Task: estimate the DFT-r2SCAN result for a neutral V_{Sn} center (next to 4 Se) in SnZrSe2S2 (#81) (24-atom cell, μ_i = μ_i(pure element)).
Answer: defect formation energy 2.7 eV